| formula | space group | system | theory | remark | result |
|---|---|---|---|---|---|
| ordered Sr0.75Ca0.25Al2 | P3m1, #156 | La_Sr center (next to 12 Al and 4 Sr), sublattice concentration 1/9 | r2SCAN+rVV10 | doubtful: it includes the strain energy of another functional's geometry | substitution energy -0.74 eV |
| Fe4Pd2Pt3(001) slab | C2/m, #12 | 23.0 Å thick layer | r2SCAN+rVV10 | - | density of states within about 0.2 eV of the Fermi energy 0.665 states/eV per atom; spin polarization near the Fermi level -60.37 %; largest local spin magnetic moment μ_spin 3.480 μB |
| CoHfNiZr | Amm2, #38 | - | DFT (PBEsol) | - | heat of formation -0.45 eV atom⁻¹ |
| Pb2Se2SnTe | P-3m1, #164 | neutral V_Pb center, periodic cell with 24 atoms | DFT (r2SCAN) | - | mean radial shift ⟨Δr⟩ of the defect's first neighbours (negative if inward) 0.127 Å; maximum host-atom displacement Δr_max 0.323 Å |
| CoFe2(110) slab | I4/mmm, #139 | 9.9 Å thick layer | DFT (r2SCAN) | - | vacuum work function 4.88 eV |
| La5P4S | I4/mmm, #139 | - | SevenNet-0 (machine-learned potential) | - | compression modulus 70 GPa |
| TaRu3 | P63/mmc | - | DFT (r2SCAN) | - | D_calc 13.84 g cm⁻³; average nearest-neighbor distance ⟨dNN⟩ 2.701 Å; length of lattice vector a 5.556 Å; c 4.348 Å; average distance between Ru and its 12 nearest neighbours 2.739 Å |
| CsNaSb(100) slab | I4/mmm, #139 | 5.5 Å thick layer | DFT (PBEsol) | - | vacuum work function 1.81 eV |
| Co4PdZr | F-43m, #216 | Mn_Co center, sublattice concentration 1/16 | r2SCAN+rVV10 | - | density of states within about 0.4 eV of the Fermi energy 0.869 states/eV per atom; spin polarization near the Fermi level -59.68 %; total spin magnetic moment of the cell 26.45 μB; largest local spin magnetic moment μ_spin 3.306 μB |
| 3R delafossite CuO2Y(10-10) slab | - | 6.1 Å thick layer | DFT (PBEsol) | - | vacuum work function 4.55 eV |
| KLaO6Ti2 | Amm2, #38 | S_O center (site 3 of 3), sublattice concentration 1/24 | evGW@r2SCAN | - | calculated maximum gap around the Fermi energy 4.218 eV; calculated HOMO-LUMO energy gap ΔEHL 4.218 eV |
| InLaMgSr | - | (110) thin film, approx. thickness 14 Å, Cd instead of the outermost In | vdW-DF2 | - | density of states within about 0.2 eV of the Fermi energy 1.019 states/eV per atom |
| At3Cd | C2, #5 | Br_At center (site 1 of 4), sublattice concentration 1/24 | r2SCAN+rVV10 | doubtful: it includes the strain energy of another functional's geometry | substitution energy -0.59 eV |
| Al3Sc3Si2Zn | P-62m, #189 | - | DFT (PBEsol) | - | c33 168.3 GPa; c44 79.14 GPa; Hill-averaged Poisson ratio 0.237; aggregate compressional wave velocity VP 7.089 km s⁻¹; aggregate shear-wave velocity VS 4.160 km s⁻¹; Debye temperature derived from elastic moduli 535.8 K |
| Cu5Mo | P4/mmm, #123 | Pd_Cu center (site 2 of 3), sublattice concentration 1/45 | SG4 | doubtful: it includes the strain energy of another functional's geometry | substitution energy -0.21 eV |
| Al2NiSr | R-3m, #166 | Pb_Al center, sublattice concentration 1/16 | BEEF-vdW | doubtful: it includes the strain energy of another functional's geometry | substitution energy 0.51 eV |
| imiterite (Ag2HgS2) | - | (010)-oriented surface, 15.7 Å thick layer | hybrid DFT (HSE06) | - | ionization potential 6.02 eV |
| Au2CaZn5 | Immm, #71 | neutral C_i center, 24-atom host supercell, chemical potentials taken from the elemental phases | vdW-DF-C09 | doubtful: it includes the strain energy of another functional's geometry | ΔEf 2.35 eV |
| Zr4Ag3 | I4/mmm | - | DFT (r2SCAN) | - | V/N 20.6 Å³/atom |
| FeIr2Ti3(101) slab | P4/mmm, #123 | 5.6 Å thick layer | PET-OMat-S (machine-learned potential) | - | E_surf 2.28 J/m^2 |
| Cu2FeSe4Si | Fmm2, #42 | Al_Si center, sublattice concentration 1/4 | DFT (r2SCAN) | doubtful | total spin magnetic moment of the cell 0.174 μB; largest local spin magnetic moment μ_spin 3.437 μB |
| Ba5Pd2Sn | Fmmm | - | DFT (r2SCAN) | - | calculated HOMO-LUMO energy gap ΔEHL 0.000 eV |
| Mo4P6TaW | P1, #1 | - | HSE12s | - | density of states within about 0.4 eV of the Fermi energy 0.379 states/eV per atom |
| Bi2GaTi3Zr3 | P-62m, #189 | - | MACE-MPA-0 (machine-learned potential) | - | heat of formation -0.39 eV atom⁻¹ |